First-principles data

1. Zn4Se3S [P-43m]: AM05 ΔE_mix vs. F-43m ZnSe and F-43m ZnS 7.065 meV atom⁻¹